Zn2CdO3 (Cmc21); r²SCAN+SOC; energy of mixing from ZnO and CdO in the P63mc structure -1.221 meV/atom
ZnCd5O6 (P31m); optB88-vdW (remark: doubtful: it includes the strain energy of another functional's geometry); energy of mixing from ZnO and CdO in the P63mc structure 4.930 meV/atom